First-principles data

r2SCAN predicts that the ordered InP0.25Sb0.75 (11-20) surface (R3m) (6.7 Å thick layer) has an E_vac − E_CBM of 4.39 eV.
rVV10 gives a 2D sheet of Nb2Mo2O11 (niobium molybdenum oxide) (R-3m) (1 layer thick) an E_vac − E_CBM of 6.47 eV.
vdW-DF3-opt2 gives the Cu2HfS2Se (001) surface (C2/m) (13.3 Å thick layer) an E_vac − E_CBM of 4.10 eV.
r2SCAN predicts that the (10-10) surface of BaV2CoO8 (P-3) (13.4 Å film) has an E_vac − E_CBM of 6.70 eV.